First-principles data

When ordered Hf0.5Ti0.5PdSn (space group Pm, no. 6) is calculated with DFT-r2SCAN, the bulk modulus B0 is 133 GPa.

We ran r2SCAN+rVV10 on C18H48Si4Sn (space group R3, no. 146) and found that its bulk modulus B0 is 10 GPa.

When CsTe2O6 (space group R-3m) is calculated with DFT-r2SCAN, the bulk modulus B0 is 116 GPa.

We ran DFT-r2SCAN on Ga3Au4Sr2Si (space group P-4m2, no. 115) and found that its bulk modulus B0 is 80 GPa.

We ran DFT-r2SCAN on ZnCo2Si (space group Fm-3m, no. 225) and found that its bulk modulus B0 is 214 GPa.

When TcUK2O6 (space group Fm-3m, no. 225) is calculated with DFT-r2SCAN, the bulk modulus B0 is 165 GPa.

We ran DFT-r2SCAN on Ga3Na4Si3O12Cl (space group P-43n, no. 218) and found that its bulk modulus B0 is 60 GPa.

We ran DFT-r2SCAN on Sr4Cu (space group Pm-3m) and found that its bulk modulus B0 is 17 GPa.

When PdSe2O5 (space group C2/c, no. 15) is calculated with r2SCAN+rVV10, the bulk modulus B0 is 28 GPa.

When ordered La3PSe1.5S0.5 (space group C2/m, no. 12) is calculated with r2SCAN+rVV10, the bulk modulus B0 is 78 GPa.

We ran DFT-r2SCAN on Rh2YP (space group Cmcm, no. 63) and found that its bulk modulus B0 is 166 GPa.

When ordered Hg0.25Cd0.75Te (space group I-42m, no. 121) is calculated with r2SCAN+rVV10, the bulk modulus B0 is 43 GPa.

When AlZnTm (space group P6_3/mmc, no. 194) is calculated with DFT-r2SCAN, the bulk modulus B0 is 80 GPa.

When CrI3 (space group R-3, no. 148) is calculated with r2SCAN+U+rVV10, the bulk modulus B0 is 17 GPa.

We ran r2SCAN+rVV10 on C10H18MnN2O8 (space group P2_1/c, no. 14) and found that its bulk modulus B0 is 19 GPa.

We ran DFT-r2SCAN on TiBiSbO6 (space group P312, no. 149) and found that its bulk modulus B0 is 149 GPa.